When the reaction [C6H5N]H* + HfCl4 → [C6H5N]HfCl3* + HCl at a full inhibitor layer of aniline (bound by aniline + NH2* → C6H6N* + NH3; 3.8 per nm²), less one molecule per cell, on aminated m-HfO$_{2}$(001) (3.8 μ-NH$_{2}$ and 3.8 μ-OH per nm²) (A = 1.06 nm² per cell) is calculated with r2SCAN+rVV10 (remark: not checked against measurements; the slab has a lower form), the overall reaction energy, separated reactants to separated products is -0.44 eV.